Calculated properties

compound, symmetry, functional, density of states at the Fermi level [per eV per atom]
GdH8Pu2, #71, DFT (r2SCAN), 0.30
La2Rh4Ge3Si, P-4m2, DFT (r2SCAN), 0.61
CHfInTi, #164, DFT (r2SCAN), 0.27
Ca2CrNi3P4, #115, DFT (r2SCAN), 0.37
CO2Y3, #71, DFT (r2SCAN), 0.20
La3Rh2Zn, #123, DFT (r2SCAN), 0.59
Ni4P4Ti3, #6, DFT (r2SCAN), 0.24
Y2TaIr3, P63/mmc, DFT (r2SCAN), 0.63